La11Mg9Pd4 (Cmmm, #65) | r2SCAN meta-GGA | density of electronic states at εF 0.83 per eV per atom
Mg2RuSi (P63/mmc, #194) | r2SCAN meta-GGA | density of electronic states at εF 0.60 per eV per atom
Zn5Al2 (P4/mbm, #127) | r2SCAN meta-GGA | density of electronic states at εF 0.32 per eV per atom
SrMg9Ag3 (C2/m, #12) | r2SCAN meta-GGA | density of electronic states at εF 0.46 per eV per atom